Computed values

We ran PET-OMAD-S (machine-learned potential) on ordered In$_{2.5}$Ga$_{0.5}$S$_4$ (I$\bar{4}$) (at 8 GPa) (remark: doubtful: it relaxed to a cell whose proportions differ from the given one's by over 8%) and found that its mean atomic volume is 18 Å³ per atom. We ran PBEsol on cubic Laves phase Pd$_2$Sr (Fd$\bar{3}$m) and found that its ΔE$_f$ is -0.6 eV/atom.